First-principles data

CoRu$_3$Ni$_2$Ga$_6$ (space group I4mm, #107) was studied in DFT-r2SCAN (remark: doubtful: it includes the strain energy of another functional's geometry), where its mixing energy relative to Co$_2$NiGa$_3$ and Ru$_2$NiGa$_3$ in the P4/mmm structure equals -2.189 meV atom⁻¹.